Task: estimate the r2SCAN meta-GGA result for tetragonal In4SbTe3 (space group I4/mmm).
Answer: density of electronic states g(E) within roughly 0.4 eV on either side of the Fermi level 0.338 states/eV per atom

Task: estimate the optB88-vdW result for a (11-20) film of BaNiF6 (about 11 Å thick, with Br for the outermost F).
Answer: calculated band-gap energy 0.0 eV

Q: What does r2SCAN meta-GGA give for trigonal ordered Mg0.125Cd0.875S0.125Se0.875 (space group P3m1)?
A: The cell parameter a is 4.303 Å and the lattice parameter c is 28.03 Å.

Q: What does SCAN give for monoclinic Mg4RuRhIrAu (space group P2/m) (remark: doubtful: it includes the strain energy of another functional's geometry)?
A: The formation energy is -0.4 eV atom⁻¹.

Task: estimate the vdW-DF3-opt2 result for a (110) film of TiRu2Si (about 15 Å thick).
Answer: work function φ 4.6 eV

Task: estimate the HSE06 hybrid DFT result for the (010) surface of orthorhombic HfAu5 (space group Cmmm) (18.1 Å film) (remark: doubtful: it includes the strain energy of another functional's geometry).
Answer: specific surface energy 1.0 J m⁻²

Task: estimate the r2SCAN+D3(BJ)-ATM result for tetragonal Nb5Mo3 (space group P4/mmm) (remark: doubtful: it includes the strain energy of another functional's geometry).
Answer: formation energy -0.1 eV atom⁻¹

Q: What does DFT (PBEsol) give for tetragonal Cd4AsSe2I (space group I-42m) (remark: without LO-TO splitting)?
A: The top zone-centre optical mode is 238 1/cm.

Task: estimate the r2SCAN meta-GGA result for Li_Cd^0 (next to 6 Li, 3 P and 1 Sb) in rhombohedral ordered LiCdP0.5Sb0.5 (space group R3m) (24-atom cell, from the pure elements).
Answer: formation energy E_f -0.6 eV

Task: estimate the PET-OMat-S (machine-learned potential) result for Sb_S (next to 2 Sn and 1 Zr) in monoclinic ordered Zr0.5Ti0.5SnS4 (space group P2/m) (1 in 16) (remark: doubtful: it includes the strain energy of another functional's geometry).
Answer: energy of substitution 0.8 eV

Q: What does r2SCAN meta-GGA give for triclinic ScIn5Sb2Te4 (space group P1)?
A: The mean atomic volume is 30 Å^3/atom.

Q: What does r2SCAN+rVV10 give for Vac_Ga^0 (site 3 of 3) in orthorhombic Ga4N3P (space group Pmn21) (32-atom cell)?
A: The total spin magnetic moment of the cell is 3 Bohr magnetons and the largest on-site spin moment is 0.605 Bohr magnetons.

Q: What does MACE-MPA-0 (machine-learned potential) give for tetragonal K2CdGeSe4 (space group I-42m)?
A: The lowest optical phonon frequency at Γ (imaginary shown as negative) is 38.78 1/cm.

Q: What does r2SCAN+D3(BJ) give for HfZrSe4I4 (space group P1)?
A: The average electron effective mass is 1.65 m_e.

Task: estimate the r2SCAN meta-GGA result for the (0001) surface of rhombohedral V3C2 (space group R-3c) (6.8 Å film).
Answer: density of electronic states g(E) within roughly 0.2 eV on either side of the Fermi level 0.295 states/eV per atom, near-E_F spin polarization 42.98 % and largest on-site spin moment 1.048 Bohr magnetons

Task: estimate the DFT (PBEsol) result for the (110) surface of tetragonal HfAlC2 (space group P4/mmm) (11.3 Å film).
Answer: specific surface energy 1.4 J m⁻²

Task: estimate the PBEsol+DMFT result for hexagonal Cr3Fe3GeAs2 (space group P-62m).
Answer: calculated band-gap energy 0.0 eV

Task: estimate the GAM result for TiIrAu (space group C2/m).
Answer: density of electronic states g(E) within roughly 0.2 eV on either side of the Fermi level 0.695 states/eV per atom

Task: estimate the SCAN+rVV10 result for Ag substituting for Sn in L12 Ni3Sn (space group Pm-3m) (1 in 8).
Answer: energy of substitution 2.2 eV

Task: estimate the SevenNet-0 (machine-learned potential) result for rhombohedral ordered RbAu3Sn0.5Si0.5 (space group R3m) (remark: doubtful: the cell is unstable against strain in DFT).
Answer: elastic tensor component C44 4.05 GPa, isotropic Poisson ratio (VRH) 0.409, polycrystalline P-wave velocity 2.409 km/s, v_t (polycrystal) 0.945 km/s and Θ_D (elastic) 106.9 K

Q: What does DFT (PBEsol) give for monoclinic Sc2HfTiIr3 (space group Cm)?
A: The calculated band-gap energy is 0.0 eV.

Task: estimate the HSE06 hybrid DFT result for tetragonal Hf3Pd5 (space group P4/mmm).
Answer: density of electronic states g(E) within roughly 0.2 eV on either side of the Fermi level 0.358 states/eV per atom

Task: estimate the r2SCAN+rVV10 result for the (001) surface of orthorhombic RuIr (space group Pmma) (9.4 Å film) (remark: doubtful: it includes the strain energy of another functional's geometry).
Answer: specific surface energy 3.4 J m⁻²

Task: estimate the HISS result for Pb_Bi in monoclinic Sr4GaBi (space group C2/c) (1 in 4).
Answer: density of electronic states g(E) within roughly 0.4 eV on either side of the Fermi level 0.507 states/eV per atom

Task: estimate the HSEsol result for a (11-20) film of SrHgO2 (about 12 Å thick, with Zn for the outermost Hg).
Answer: electron affinity 1.7 eV

Q: What does BEEF-vdW give for the (100) surface of orthorhombic RhAsTe (space group Pca21) (9.2 Å film)?
A: The work function φ is 5.0 eV.

Q: What does r2SCAN meta-GGA give for a slab model of the (10-10) surface of Ti3In3Al2 (about 13 Å thick (on the ordered crystal's own axes), with Rh for the outermost Al) (remark: doubtful: the average over energy may be far from the value at the Fermi level itself, and can even change the other way)?
A: The density of electronic states g(E) within roughly 0.2 eV on either side of the Fermi level is 0.673 states/eV per atom.

Q: What does HSE06 hybrid DFT give for Vac_Nb^0 (site 4 of 4) in trigonal Nb2MoAlC2 (space group P3m1) (48-atom cell) (remark: doubtful: the cells may differ in a second way, such as a distortion that only some of them made, so their differences needn't come from the stated change)?
A: The density of electronic states g(E) within roughly 0.4 eV on either side of the Fermi level is 0.367 states/eV per atom.

Task: estimate the r2SCAN meta-GGA result for the (100) surface of tetragonal NpOs2Si2 (space group I4/mmm) (6.2 Å film) (remark: doubtful: the cell isn't fully relaxed).
Answer: calculated band-gap energy 0.0 eV

Task: estimate the r2SCAN meta-GGA result for the (11-20) surface of rhombohedral RhPtCu2 (space group R3m) (6.6 Å film).
Answer: work function φ 4.6 eV

Q: What does PBEsol+DMFT give for B2 RhIn?
A: The maximum long-time d-shell magnetic moment in the paramagnetic phase is 0.083 Bohr magnetons, the largest instantaneous d-electron local moment is 1.143 Bohr magnetons and the mass enhancement m*/m is 1.137.

Task: estimate the SevenNet-l3i5 (machine-learned potential) result for orthorhombic Cd2GaNO2 (space group Cmc21).
Answer: Θ_D (elastic) 321.6 K